First-principles data

Calculations on a zirconium-for-hafnium substitution in Co6Hf2B (P4/mmm, No. 123) (1/8 substitution) with DFT-r2SCAN yield an electronic DOS in a window of about ±0.4 eV centered on the Fermi energy of 0.504 states/eV per atom, a spin polarisation near the Fermi level of -69.54 %, a net magnetic moment of the simulation cell (spin only) of 11.85 Bohr magnetons and a maximum local spin moment of 0.900 Bohr magnetons.

Calculations on ZrHf3Se7Te (P3m1, No. 156) with optB88-vdW yield an electronic DOS in a window of about ±0.4 eV centered on the Fermi energy of 0.185 states/eV per atom.

Calculations on AlPtW6 (Pm-3, No. 200) with DFT-HSE06 yield an electronic DOS in a window of about ±0.4 eV centered on the Fermi energy of 0.294 states/eV per atom.

Calculations on an antimony-for-silicon substitution (site 2 of 3) in Fe11Si5 (Pm-3m, No. 221) (1/10 substitution) with DFT-r2SCAN (remark: doubtful: the cell isn't fully relaxed) yield an electronic DOS in a window of about ±0.4 eV centered on the Fermi energy of 0.760 states/eV per atom, a spin polarisation near the Fermi level of -32.14 %, a net magnetic moment of the simulation cell (spin only) of 41.24 Bohr magnetons and a maximum local spin moment of 2.729 Bohr magnetons.

Calculations on a neutral S-on-Sn antisite in SnSTe (I41md) (24-atom cell) with DFT-PBEsol (remark: doubtful: this method may have relaxed the cell to another structure than the given one) yield an electronic DOS in a window of about ±0.4 eV centered on the Fermi energy of 0.366 states/eV per atom.

Calculations on Pt5S4Se5Te (P3m1, No. 156) with DFT-r2SCAN yield an electronic DOS in a window of about ±0.4 eV centered on the Fermi energy of 0.225 states/eV per atom.

With WC, we obtain for Ag substituting for Ni (site 3 of 4) in Co4Ni2Cu (P3m1) (25% Ag) an electronic DOS in a window of about ±0.4 eV centered on the Fermi energy of 0.956 states/eV per atom, a spin polarisation near the Fermi level of -58.96 %, a net magnetic moment of the simulation cell (spin only) of 14.7 Bohr magnetons and a maximum local spin moment of 1.678 Bohr magnetons.

With r2SCAN+SOC, we obtain for a neutral copper antisite on the gold site in Cu4AuZr (F-43m, No. 216) (24-atom simulation cell) an electronic DOS in a window of about ±0.4 eV centered on the Fermi energy of 0.432 states/eV per atom.

Calculations on a neutral Si vacancy (next to 3 Rh, 1 Si and 5 Y) in Y3RhSi3 (P-1) (28-atom cell) with DFT-r2SCAN yield an electronic DOS in a window of about ±0.4 eV centered on the Fermi energy of 0.554 states/eV per atom.

With BEEF-vdW, we obtain for Ge14Sb2Se19 (R3, No. 146) (dopants on mutually distant sites) an electronic DOS in a window of about ±0.4 eV centered on the Fermi energy of 0.395 states/eV per atom.

With r2SCAN+rVV10, we obtain for Ir substituting for Co (8-fold site) in MnCo3Ga4 (P4/mmm) (1 in 12) (remark: doubtful: the cells may be in different spin or electronic states, so their differences needn't come from the stated change) an electronic DOS in a window of about ±0.4 eV centered on the Fermi energy of 0.447 states/eV per atom, a spin polarisation near the Fermi level of -5.59 % and a net magnetic moment of the simulation cell (spin only) of 16.07 Bohr magnetons.

With DFT-PBEsol, we obtain for a neutral platinum-site vacancy (next to 2 Au and 10 Pt) in AuPt8 (I4/mmm, No. 139) (27-atom simulation cell) an electronic DOS in a window of about ±0.4 eV centered on the Fermi energy of 1.408 states/eV per atom.

With HISS, we obtain for a neutral platinum antisite on the molybdenum site in PtRhMo2 (P4/mmm, No. 123) (32-atom simulation cell) an electronic DOS in a window of about ±0.4 eV centered on the Fermi energy of 0.477 states/eV per atom.

Calculations on PtRh2LaB (P4/mmm, No. 123) with SG4 yield an electronic DOS in a window of about ±0.4 eV centered on the Fermi energy of 0.240 states/eV per atom.

With DFT-PBEsol, we obtain for a mercury-for-indium substitution in InTa7 (Cmmm, No. 65) (x_Hg = 25%) an electronic DOS in a window of about ±0.4 eV centered on the Fermi energy of 0.818 states/eV per atom.

Calculations on neutral boron at an interstitial site in AlPt6Sc (P4/mmm, No. 123) (32-atom simulation cell) with DFT-PBEsol yield an electronic DOS in a window of about ±0.4 eV centered on the Fermi energy of 0.474 states/eV per atom.